When Ca2RhAg (P4/mmm, No. 123) is calculated with r2SCAN, the volume is 22 Å³/atom.

We ran r²SCAN+U on Li4FeWTe2O12 (P1) and found that its distance to the next valence band of its spin is 1.54 eV.

When NaSr2BiS4 (Imma, No. 74) is calculated with r²SCAN+rVV10, the distance to the next valence band is 0.02 eV.

When La2Pd6Ga (R-3m, No. 166) is calculated with r2SCAN, the mean Bader basin volume (La) is 20.3 Å³, the mean Bader basin volume (Pd) is 19.6 Å³ and the mean Bader basin volume (Ga) is 13.5 Å³.

We ran r2SCAN on LiPaAsN (P4/nmm, No. 129) and found that its electrons per atom (filled shells, Pa 6d) is 2.1, its band centre from the valence band top (filled shells, Pa 6d) is -4.20 eV, its electrons per atom (filled shells, Pa 5f) is 1.6, its band centre from the valence band top (filled shells, Pa 5f) is -2.45 eV, its electrons per atom (filled shells, As 4s) is 1.5 and its band centre from the valence band top (filled shells, As 4s) is -10.30 eV.

When Cd2TeSe (I-42d, No. 122) is calculated with r²SCAN+rVV10 shifted to the HSE06 gap, the calculated onset above band gap is 0.06 eV, the onset of direct absorption at 10 per μm is 2.81 eV, the direct absorption at 589 nm is 5.4 per μm and the efficiency of an ideal solar cell 0.5 μm thick by direct absorption is 29.9 %.

We ran r²SCAN+rVV10 on In15Bi4Sb (P4/mmm, No. 123) and found that its states at the Fermi level per eV per atom of its element (In 5s) is 0.16, its states at the Fermi level per eV per atom of its element (In 5p) is 0.24, its states at the Fermi level per eV per atom of its element (Bi 6s) is 0.039, its states at the Fermi level per eV per atom of its element (Bi 6p) is 0.62, its states at the Fermi level per eV per atom of its element (Sb 5s) is 0.049 and its states at the Fermi level per eV per atom of its element (Sb 5p) is 0.60.

We ran r2SCAN on Na4InRh3O8 (R-3m, No. 166) and found that its volume is 11 Å³/atom.

When YNi3Ga2 (P6/mmm) is calculated with r2SCAN, the electrons per atom (filled shells, Y 4d) is 2.1, the band centre from the Fermi level (filled shells, Y 4d) is -2.73 eV, the electrons per atom (filled shells, Ni 3d) is 8.8, the band centre from the Fermi level (filled shells, Ni 3d) is -2.12 eV, the electrons per atom (filled shells, Ga 4s) is 1.2 and the band centre from the Fermi level (filled shells, Ga 4s) is -7.33 eV.

We ran r2SCAN on LaRh3Ga2 (P6/mmm, No. 191) and found that its permittivity at 633 nm (ε1) is -0.55 and its permittivity at 633 nm (ε2) is 17.

We ran r²SCAN+rVV10 on La6P2SeS3 (C2/m, No. 12) and found that its resistivity times mean free path along worst axis is 23.1 ×10⁻¹⁶ Ω m².

When Al2SiO5 (Pm, No. 6) is calculated with r²SCAN shifted to the HSE06 gap, the refractive index at long wavelengths is 1.61, the electronic permittivity is 2.58, the refractive index at 589 nm is 1.62, the birefringence at long wavelengths is 0.004, the birefringence at 589 nm is 0.004 and the Abbe number is 83. As measured, Al2SiO5 (sillimanite, Pnma) has a refractive index of 1.65 (average over directions) and a size of the birefringence of 0.022 (single crystal, at 589 nm).